First-principles data

Au9In3Bi2Sb in R3 | WC (remark: doubtful: it includes the strain energy of another functional's geometry) | energy of mixing from Au3InBi and Au3InSb in the P3m1 structure: -0.842 meV/atom